Calculated properties

With DFT-r2SCAN, we obtain for IrAsS (space group Pca21, no. 29) a F_vib(50 K) of 46 meV per atom, a F_vib(100 K) of 45 meV per atom, a F_vib(200 K) of 33 meV per atom, a F_vib(298 K) of 12 meV per atom, a F_vib(600 K) of -91 meV per atom and a F_vib(1000 K) of -287 meV per atom. With DFT-r2SCAN, we obtain for usovite (Al2MgCaBa2F14) a F_vib(50 K) of 56 meV per atom, a F_vib(100 K) of 54 meV per atom, a F_vib(200 K) of 43 meV per atom, a F_vib(298 K) of 23 meV per atom, a F_vib(600 K) of -75 meV per atom and a F_vib(1000 K) of -261 meV per atom. Calculations on rocksalt VN with DFT-r2SCAN yield a F_vib(50 K) of 67 meV per atom, a F_vib(100 K) of 67 meV per atom, a F_vib(200 K) of 59 meV per atom, a F_vib(298 K) of 45 meV per atom, a F_vib(600 K) of -35 meV per atom and a F_vib(1000 K) of -196 meV per atom. With DFT-r2SCAN, we obtain for Gd3NiAlS7 (space group P63) a F_vib(50 K) of 38 meV per atom, a F_vib(100 K) of 35 meV per atom, a F_vib(200 K) of 18 meV per atom, a F_vib(298 K) of -8 meV per atom, a F_vib(600 K) of -131 meV per atom and a F_vib(1000 K) of -352 meV per atom. Calculations on PuSr2NaO6 (space group P21/c, no. 14) with DFT-r2SCAN yield a F_vib(50 K) of 54 meV per atom, a F_vib(100 K) of 51 meV per atom, a F_vib(200 K) of 39 meV per atom, a F_vib(298 K) of 18 meV per atom, a F_vib(600 K) of -86 meV per atom and a F_vib(1000 K) of -279 meV per atom. Calculations on Al7C3N3 (space group P63mc, no. 186) with DFT-r2SCAN yield a F_vib(50 K) of 91 meV per atom, a F_vib(100 K) of 91 meV per atom, a F_vib(200 K) of 87 meV per atom, a F_vib(298 K) of 78 meV per atom, a F_vib(600 K) of 19 meV per atom and a F_vib(1000 K) of -112 meV per atom. With r2SCAN+rVV10, we obtain for HgRb6S4 (space group P63mc, no. 186) a F_vib(50 K) of 19 meV per atom, a F_vib(100 K) of 11 meV per atom, a F_vib(200 K) of -19 meV per atom, a F_vib(298 K) of -61 meV per atom, a F_vib(600 K) of -233 meV per atom and a F_vib(1000 K) of -521 meV per atom. Calculations on CoCa5O6 (space group C2/m, no. 12) with r2SCAN+U yield a F_vib(50 K) of 54 meV per atom, a F_vib(100 K) of 53 meV per atom, a F_vib(200 K) of 44 meV per atom, a F_vib(298 K) of 27 meV per atom, a F_vib(600 K) of -66 meV per atom and a F_vib(1000 K) of -245 meV per atom. Calculations on Ni2Hf3Si3 (space group Cmcm, no. 63) with DFT-r2SCAN yield a F_vib(50 K) of 41 meV per atom, a F_vib(100 K) of 39 meV per atom, a F_vib(200 K) of 24 meV per atom, a F_vib(298 K) of -1 meV per atom, a F_vib(600 K) of -117 meV per atom and a F_vib(1000 K) of -330 meV per atom. With DFT-r2SCAN, we obtain for KCuO (space group I4/mmm) a F_vib(50 K) of 44 meV per atom, a F_vib(100 K) of 40 meV per atom, a F_vib(200 K) of 23 meV per atom, a F_vib(298 K) of -4 meV per atom, a F_vib(600 K) of -126 meV per atom and a F_vib(1000 K) of -346 meV per atom. With DFT-r2SCAN, we obtain for V2SnCaO8 (space group C2/m, no. 12) a F_vib(50 K) of 74 meV per atom, a F_vib(100 K) of 73 meV per atom, a F_vib(200 K) of 63 meV per atom, a F_vib(298 K) of 47 meV per atom, a F_vib(600 K) of -37 meV per atom and a F_vib(1000 K) of -203 meV per atom. With DFT-r2SCAN, we obtain for LiNa3P2O7 (space group C2221, no. 20) a F_vib(50 K) of 82 meV per atom, a F_vib(100 K) of 80 meV per atom, a F_vib(200 K) of 71 meV per atom, a F_vib(298 K) of 54 meV per atom, a F_vib(600 K) of -29 meV per atom and a F_vib(1000 K) of -192 meV per atom. Calculations on In2GeSe (space group I-42d, no. 122) with r2SCAN+rVV10 yield a F_vib(50 K) of 23 meV per atom, a F_vib(100 K) of 17 meV per atom, a F_vib(200 K) of -9 meV per atom, a F_vib(298 K) of -46 meV per atom, a F_vib(600 K) of -204 meV per atom and a F_vib(1000 K) of -473 meV per atom. With DFT-r2SCAN, we obtain for Zr2BaF10 (space group C2/c, no. 15) a F_vib(50 K) of 49 meV per atom, a F_vib(100 K) of 46 meV per atom, a F_vib(200 K) of 31 meV per atom, a F_vib(298 K) of 7 meV per atom, a F_vib(600 K) of -104 meV per atom and a F_vib(1000 K) of -310 meV per atom. Calculations on CaY2Te4 (space group Imma) with r2SCAN+rVV10 yield a F_vib(50 K) of 21 meV per atom, a F_vib(100 K) of 14 meV per atom, a F_vib(200 K) of -12 meV per atom, a F_vib(298 K) of -51 meV per atom, a F_vib(600 K) of -212 meV per atom and a F_vib(1000 K) of -487 meV per atom. Calculations on BiYOS2 (space group P4/nmm, no. 129) with r2SCAN+rVV10 yield a F_vib(50 K) of 39 meV per atom, a F_vib(100 K) of 35 meV per atom, a F_vib(200 K) of 18 meV per atom, a F_vib(298 K) of -10 meV per atom, a F_vib(600 K) of -135 meV per atom and a F_vib(1000 K) of -360 meV per atom. With DFT-r2SCAN, we obtain for orthorhombic ZrPbO3 a F_vib(50 K) of 50 meV per atom, a F_vib(100 K) of 47 meV per atom, a F_vib(200 K) of 32 meV per atom, a F_vib(298 K) of 8 meV per atom, a F_vib(600 K) of -105 meV per atom and a F_vib(1000 K) of -311 meV per atom. Calculations on Li2O2 (space group C2/m, no. 12) with DFT-r2SCAN yield a F_vib(50 K) of 77 meV per atom, a F_vib(100 K) of 76 meV per atom, a F_vib(200 K) of 71 meV per atom, a F_vib(298 K) of 59 meV per atom, a F_vib(600 K) of -11 meV per atom and a F_vib(1000 K) of -159 meV per atom. With r2SCAN+U, we obtain for Mn4NiO8 (space group C2/m, no. 12) a F_vib(50 K) of 75 meV per atom, a F_vib(100 K) of 74 meV per atom, a F_vib(200 K) of 68 meV per atom, a F_vib(298 K) of 56 meV per atom, a F_vib(600 K) of -17 meV per atom and a F_vib(1000 K) of -168 meV per atom. Calculations on WAl2Sr3O9 (space group P-3m1, no. 164) with DFT-r2SCAN yield a F_vib(50 K) of 68 meV per atom, a F_vib(100 K) of 66 meV per atom, a F_vib(200 K) of 58 meV per atom, a F_vib(298 K) of 42 meV per atom, a F_vib(600 K) of -43 meV per atom and a F_vib(1000 K) of -210 meV per atom. Calculations on MoF3 (space group R-3c) with r2SCAN+U yield a F_vib(50 K) of 53 meV per atom, a F_vib(100 K) of 51 meV per atom, a F_vib(200 K) of 38 meV per atom, a F_vib(298 K) of 18 meV per atom, a F_vib(600 K) of -85 meV per atom and a F_vib(1000 K) of -278 meV per atom. With DFT-r2SCAN, we obtain for Ba2LaTaO6 (space group P21/c) a F_vib(50 K) of 48 meV per atom, a F_vib(100 K) of 44 meV per atom, a F_vib(200 K) of 29 meV per atom, a F_vib(298 K) of 4 meV per atom, a F_vib(600 K) of -112 meV per atom and a F_vib(1000 K) of -323 meV per atom. Calculations on FeNd3O6 (space group Cmc21, no. 36) with r2SCAN+U yield a F_vib(50 K) of 57 meV per atom, a F_vib(100 K) of 55 meV per atom, a F_vib(200 K) of 44 meV per atom, a F_vib(298 K) of 25 meV per atom, a F_vib(600 K) of -71 meV per atom and a F_vib(1000 K) of -255 meV per atom. Calculations on NdKTe4 (space group P4/nbm, no. 125) with r2SCAN+rVV10 yield a F_vib(50 K) of 17 meV per atom, a F_vib(100 K) of 9 meV per atom, a F_vib(200 K) of -22 meV per atom, a F_vib(298 K) of -64 meV per atom, a F_vib(600 K) of -239 meV per atom and a F_vib(1000 K) of -531 meV per atom.